{"formula": "dangling bond on an O atom bonded to two Hf, near the interface between amorphous HfO₂ and 1L MoS₂", "case": "1.2 Å into the amorphous HfO2 from interface 1", "xc": "HSE06+D3(BJ)", "remark": "one site in one model", "total spin moment in charge state 0 [Bohr magnetons]": 1, "shortest bond length of the O atom, to Hf, charge state 0 [Å]": 2.145, "IAO charge of the O atom, charge state 0 [e]": -0.50, "largest Hirshfeld atomic magnetic moment, on O, in charge state 0 [Bohr magnetons]": 0.82}
{"formula": "a-InGaZnO (In:Ga:Zn = 1:2:1)", "case": "H atom (neighbours Ga at 1.61 Å (which has 3 O), In at 1.92 Å (4 O); nearest O at 2.56 and 2.60 Å) at an O vacancy holding one H (charge +1; as H on metal; the missing O was bonded to 1 In, 2 Ga and 1 Zn; nearest metals Ga at 1.8 Å, Ga at 2.1 Å, In at 2.2 Å, Zn at 2.4 Å and Zn at 3.6 Å)", "xc": "r2SCAN meta-GGA", "remark": "such values missed their lab check, which had only other elements; a learned potential made the glass", "²H quadrupolar coupling constant (C_Q) [MHz]": 0.078, "asymmetry parameter of the nuclear quadrupole interaction": 0.30}
{"formula": "P impurity in the Σ5 (001) twist GB of fcc Rh", "case": "one solute atom per 0.72 nm²", "xc": "RPBE", "remark": "the same calculation in r2SCAN missed its lab check", "segregation energy at the most stable site, relative to a substitutional site in bulk Rh (negative = favorable segregation) [eV]": -1.29}
{"formula": "Ir(fcc)/Ta(bcc, 2 ML)/Ir(fcc) stack in the (111)/(110)/(111) orientation", "case": "listed from the bottom up, matched at 6:5:6 surface cells, strained by up to 0.9%, each crystal's close-packed rows turned from the last one's by 19° then 19°, the two leads twinned", "xc": "r2SCAN meta-GGA", "remark": "an idealized interface", "vertical distance between the facing atomic planes of Ta and the Ir below it [Å]": 2.30, "shortest distance from atoms of the lower Ir slab to atoms of the Ta layer [Å]": 2.51}